Calculated properties

## BaSr2Mg2Cu2As2P2 in #162
HSE results
magnetization M: 0.00 μ_B/atom